{"formula": "tetragonal RuCoNiCu", "sg": "I-4m2", "xc": "DFT (PBE)", "density of states within about 0.2 eV of the Fermi energy [states/eV per atom]": 1.382, "mean Fermi velocity ⟨vF⟩ [10⁵ m/s]": 2.084}
{"formula": "zinc-blende SnGe", "xc": "LDA+SOC", "remark": "doubtful", "density of states within about 0.2 eV of the Fermi energy [states/eV per atom]": 0.051}
{"formula": "tetragonal TaRuCoAl", "sg": "P4mm", "case": "(110) facet, 4.4 Å film", "xc": "revPBE", "remark": "doubtful", "density of states within about 0.2 eV of the Fermi energy [states/eV per atom]": 0.898}
{"formula": "MgZn2O3", "case": "thin (010)-oriented layer, about 15 Å thick ({110} on the underlying cubic axes), with Cu for the outermost Zn", "xc": "DFT (PBE)", "density of states within about 0.2 eV of the Fermi energy [states/eV per atom]": 0.194, "DOS spin polarization near EF [%]": -19.14, "largest single-site spin moment (m_max) [Bohr magnetons]": 0.503}
{"formula": "LuCoMnSi2", "sg": "I-4m2", "case": "(100) surface, 7.7 Å film", "xc": "r²SCAN+rVV10", "density of states within about 0.2 eV of the Fermi energy [states/eV per atom]": 0.528, "DOS spin polarization near EF [%]": -11.96, "largest single-site spin moment (m_max) [Bohr magnetons]": 3.430}
{"formula": "YCI", "sg": "C2/m", "case": "sheet, 2 layers", "xc": "PBE+rVV10L", "density of states within about 0.2 eV of the Fermi energy [states/eV per atom]": 0.280}
{"formula": "TaW2", "sg": "Fmmm", "case": "(001) surface, 20.4 Å film", "xc": "optB86b-vdW", "density of states within about 0.2 eV of the Fermi energy [states/eV per atom]": 0.563}
{"formula": "tetragonal TaNbSe8", "sg": "P422", "case": "(100) facet, 11.8 Å film", "xc": "DFT (PBEsol)", "density of states within about 0.2 eV of the Fermi energy [states/eV per atom]": 0.406}